Calculated properties

RPBE predicts that a single Ru atom adsorbed on a pseudomorphic Ta bilayer on W(110) (remark: the same calculation in r2SCAN+rVV10 missed its lab check on metal adatoms; the added element's arrangement is assumed) has an adatom adsorption energy E_ads (gas-phase atom as zero, negative if bound) of -6.149 eV.
DFT-PBEsol gives a single Cu atom adsorbed on graphene (remark: the same calculation in r2SCAN+rVV10 missed its lab check on metal adatoms) an adatom adsorption energy E_ads (gas-phase atom as zero, negative if bound) of -0.549 eV.